We ran r2SCAN on Ag substituting for Cd in CdHg3STe3 (Amm2) (1 in 4) and found that its substitution energy E_sub is 1.25 eV. We ran r2SCAN on AuGa2RhSr (110) (P4/nmm, No. 129) (thickness t = 6.5 Å) and found that its work function is 3.57 eV.